formula & symmetry & case & method & remark & result & experimental value \\
\hline
BaO$_6$SrTi$_2$ & No. 160 & - & r2SCAN & doubtful: the cell and its end members may not have kept one structure & formation energy referenced to the R3m phases of BaTiO$_3$ and SrTiO$_3$ 9.343 meV per atom & - \\
CaMoO$_4$(001) & No. 88 & 11.1 Å thick & LDA & - & IP 7.63 eV & - \\
CoPdNi & P3m1 & - & PET-OMat-S (machine-learned potential) & - & bulk elastic modulus 182 GPa & - \\
Br$_5$Cl$_5$Rb$_2$Sn$_4$ & No. 8 & - & PET-OMat-S (machine-learned potential) & - & bulk elastic modulus 7 GPa & - \\
SSeZr & No. 160 & - & LDA & - & mean density of states in a window of roughly ±0.2 eV centred on E$_F$ 0.189 states/eV per atom; average Fermi velocity 1.839 10⁵ m/s & - \\
r-BN & - & ultrathin sheet, thickness of 4 layers & rev-vdW-DF2 & doubtful & electron affinity 1.61 eV & BN (cubic, F-43m): electron affinity = -0.3 eV \\
C15 Co$_2$Ta & No. 227 & Cu$_{Co}$, 1/16 substitution & PBE & - & mean density of states in a window of roughly ±0.4 eV centred on E$_F$ 1.411 states/eV per atom; near-E$_F$ spin polarization -7.76 %; largest local spin magnetic moment μ$_{spin}$ 0.249 μ_B & - \\
AsB & No. 194 & ultrathin sheet, thickness of 3 layers & HSE03 & - & IP 5.17 eV & - \\